When ordered Mg0.5Zn0.5Se [R3m, No. 160] is calculated with r2SCAN, the V/N is 24 Å^3/atom.
When NaC2N2Br [C2/m, No. 12] is calculated with PBEsol, the bulk modulus is 18 GPa.